At the rev-vdW-DF2 level, Ni(CH₃N(CH₂)CH₂CH(CH₃)O)(ads) on Ni(111) shows an intramolecular C–O bond length of the adsorbed species of 1.43 Å.